Calculated properties

Within DFT-r2SCAN, Ba2AgO4 [I4/mmm, No. 139] is found to have a formation energy of -1.77 eV per atom.
Within DFT-r2SCAN, Ta2Hf3Si3C [P63/mcm, No. 193] is found to have a formation energy of -0.88 eV per atom.
Within DFT-PBE, Eu3W2N7 [I4/mmm] is found to have a formation energy of -0.76 eV per atom.
Within r2SCAN+rVV10, LaTaON2 [I212121] is found to have a formation energy of -2.29 eV per atom.
Within r2SCAN+U, Co8K14O23 [Cm, No. 8] is found to have a formation energy of -1.36 eV per atom.
FeRhGe [Pnma] was studied in DFT-PBE, where its formation energy equals -0.24 eV per atom.
Within DFT-PBE, LaSrTe2 [Pnma, No. 62] is found to have a formation energy of -1.58 eV per atom.
PdKIO5 [Imma, No. 74] was studied in r2SCAN+rVV10, where its formation energy equals -0.78 eV per atom.
Within r2SCAN+rVV10, LiClO4·H2O [P1, No. 1] is found to have a formation energy of -0.81 eV per atom. Experiment gives LiClO4(H2O) (phase not stated) a formation enthalpy of -697.1 kJ/mol (298 K).
Within DFT-PBE, CuRbS [Pnma, No. 62] is found to have a formation energy of -0.76 eV per atom.
Within DFT-r2SCAN, MnRbF4 [P21/c, No. 14] is found to have a formation energy of -3.00 eV per atom.
Within r2SCAN+rVV10, Lu2LiPS2 [P-3m1, No. 164] is found to have a formation energy of -2.00 eV per atom.